Calculated properties

Ta₂Cu₂In (I4/mmm) / DFT (PBEsol) / (ρλ)_c 10.62 10⁻¹⁶ Ω m²
BaGe2 (I41/amd), on the lattice of BaSi2 / r2SCAN meta-GGA (remark: doubtful: two programs disagree under PBEsol) / (ρλ)_c 44.02 10⁻¹⁶ Ω m²